According to r²SCAN ΔSCF on r²SCAN+rVV10 geometries, a surface Ni atom (bonded to H, 6 Al and 4 Ni; 0.1 Å below the adsorbate-free surface's top heavy atom; one of 2 alike) beside adsorbed atomic H on bare NiAl(110) surface (coverage 1.08 per nm²) (remark: its lab check passed, but had no case like this) has an E_B(Ni 2p3/2) (E_F = 0, calibrated to one experimental line) of 852.72 eV, a ΔBE(Ni 2p3/2) vs. the substrate peak of -0.15 eV, an initial-state contribution to the substrate-referenced nickel 2p3/2 binding-energy shift of -0.15 eV and a Ni 2p3/2 core-level shift from the substrate line (final-state part only) of 0.00 eV.

At the RPBE ΔSCF on r²SCAN+rVV10 geometries level, a surface Ni atom (bonded to 4 Si, and to Al of the adsorbate; 0.1 Å below the adsorbate-free surface's top heavy atom) beside reacted AlMe2(OiPr) (split into C4H10AlO (on Ni and Si) and CH3 (on Si)) on clean (010)-oriented NiSi surface (Pnma convention, b shorter than a and c) (coverage 0.44 per nm²) (remark: its lab check passed, but had no case like this; the thin slab distorts; the surface is metastable, as it has a lower form; its calibration, in a metal, may not carry over; other products may be lower) shows an E_B(Ni 2p3/2) (E_F = 0, calibrated to one experimental line) of 853.23 eV.